Computed values

We ran G0W0@ωB97X-D3(BJ)//ωB97X-D3(BJ) on gaseous ZrCl3(dmae) (name: trichloro(2-dimethylaminoethoxo)zirconium) (remark: not checked against measurements) and found that its binding energy of occupied level 19 counted down from the HOMO, degenerate levels counted once is 23.7 eV, its binding energy of occupied level 20 counted down from the HOMO, degenerate levels counted once is 24.1 eV, its binding energy of occupied level 21 counted down from the HOMO, degenerate levels counted once is 24.1 eV, its binding energy of occupied level 22 counted down from the HOMO, degenerate levels counted once is 29.6 eV, its binding energy of occupied level 23 counted down from the HOMO, degenerate levels counted once is 30.7 eV and its binding energy of occupied level 24 counted down from the HOMO, degenerate levels counted once is 38.0 eV.

When gaseous Ge(NH2)(dmamp) (name: amido(1-dimethylamino-2-methyl-2-propoxo)germanium) is calculated with G0W0@ωB97X-D3(BJ)//ωB97X-D3(BJ) (remark: not checked against measurements), the binding energy of occupied level 19 counted down from the HOMO, degenerate levels counted once is 20.3 eV, the binding energy of occupied level 20 counted down from the HOMO, degenerate levels counted once is 22.3 eV, the binding energy of occupied level 21 counted down from the HOMO, degenerate levels counted once is 22.9 eV, the binding energy of occupied level 22 counted down from the HOMO, degenerate levels counted once is 23.4 eV, the binding energy of occupied level 23 counted down from the HOMO, degenerate levels counted once is 24.5 eV and the binding energy of occupied level 24 counted down from the HOMO, degenerate levels counted once is 25.4 eV.